compound	case	theory	zero phonon line (hole capture at charge 0) [eV]	relaxation energy (hole capture at charge 0) [eV]	mean phonon energy (hole capture at charge 0) [meV]	lower bound on the Huang Rhys factor (hole capture at charge 0)	classical barrier to nonradiative capture (hole capture at charge 0) [eV]	emission peak if radiative (hole capture at charge 0) [eV]
wolframite TaInO4	substitutional W on the Ta site	r²SCAN with HSE06 band edges	4.16	0.85	86	9.9	3.21	3.30